DFT results

r²SCAN+rVV10 run on ferroelectric Pca2_1 Hf0.5Zr0.5O2(001) film sandwiched between Mo(110) electrodes under short-circuit conditions, 8 cation planes thick, ordered alloy, bcc Mo strained to fit the film, abrupt single-domain model, polarization counted from cubic fluorite, with 1/2 H added for each outermost cation at its top interface, at the bottom electrode (remark: this method missed its lab check; includes any change in the interface's bonding) finished: change in the electron barrier on polarization switching (pointing away from the electrode minus toward it) = 0.13 eV, effective screening length = 0.011 Å
PBEsol with a finer k-mesh on r²SCAN+rVV10 geometries run on a shorted capacitor of polar (Pca21) Hf0.5Zr0.5O2 (111) between Pt(111) electrodes, 6 cation planes thick, ordered alloy, fcc Pt strained to fit the film, abrupt single-domain model, polarization counted from cubic fluorite, with Y in place of all the outermost cations and 1/2 O removed for each outermost cation at its top interface, at the top electrode (remark: the same calculation in r2SCAN+rVV10 missed its lab check; an electrode reconstructed; includes any change in the interface's bonding) finished: change in the electron barrier on polarization switching (pointing away from the electrode minus toward it) = 0.62 eV
r²SCAN+rVV10 run on ferroelectric Pca2_1 HfO2(001) film sandwiched between W(110) electrodes under short-circuit conditions, 8 cation planes thick, bcc W strained to fit the film, abrupt single-domain model, polarization counted from cubic fluorite, with 1/2 O removed and 1/2 N added for each outermost cation at its top interface, at the bottom electrode (remark: this method missed its lab check; includes any change in the interface's bonding) finished: change in the electron barrier on polarization switching (pointing away from the electrode minus toward it) = -0.63 eV, effective screening length = -0.050 Å
PBEsol on r²SCAN+rVV10 geometries run on polar Pca2_1 Hf0.5Zr0.5O2(001) slab between the Ti faces of two TiN(111) electrodes shorted together, 8 cation planes thick, ordered alloy, rock-salt TiN strained to fit the film, abrupt single-domain model, polarization counted from cubic fluorite, with Hf in place of all the outermost cations at its top interface, at the top electrode (remark: the same calculation in r2SCAN+rVV10 missed its lab check; includes any change in the interface's bonding) finished: change in the electron barrier on polarization switching (pointing away from the electrode minus toward it) = -0.17 eV